1. Ba4Sn3O10 in C2/c: r2SCAN net spin moment 0.00 Bohr magnetons per atom
2. NaNdMnWO6 in Pc, No. 7: HSE06 (remark: 4f moments left out) net spin moment 0.00 Bohr magnetons per atom
3. Nb3AsS6 in P6_3/mcm, No. 193: r2SCAN net spin moment 0.00 Bohr magnetons per atom
4. K2Ni2Si2O7 in C2/m, No. 12: r2SCAN+U net spin moment 0.00 Bohr magnetons per atom
5. γ-Ni31Si12: r2SCAN net spin moment 0.00 Bohr magnetons per atom
6. Pd4Pt4Ga in I4/mmm: r2SCAN net spin moment 0.00 Bohr magnetons per atom
7. Fe5Zn in P4/mmm, No. 123: r2SCAN net spin moment 2.19 Bohr magnetons per atom
8. Mn5Ir4B24 in P2/m, No. 10: r2SCAN (remark: the magnetic order is undecided) net spin moment 0.02 Bohr magnetons per atom
9. PbZr3O8 in I-42m, No. 121: r2SCAN net spin moment 0.00 Bohr magnetons per atom
10. Mg2HfTiO6 in Ibca, No. 73: r2SCAN+U net spin moment 0.00 Bohr magnetons per atom
11. CaLaMgTaO6 in Pc, No. 7: r2SCAN net spin moment 0.00 Bohr magnetons per atom
12. VMo in Pm-3m: PBEsol net spin moment 0.00 Bohr magnetons per atom